Calculations on near-interface oxygen vacancy in a-La<sub>2</sub>O<sub>3</sub>/a-HfO<sub>2</sub> (distance to interface 1 = 3.2 Å, in a-HfO<sub>2</sub>, Hf coordination number 4) with HSE06 (remark: one site in one model; shallow levels aren't counted; the defect moves or rebonds away from this site; a lower structure may be missing) yield a stable charge with the Fermi level at the VBM of amorphous La2O3 of 2 e and a stable charge with the Fermi level at the CBM of amorphous La2O3 of 0.00 e.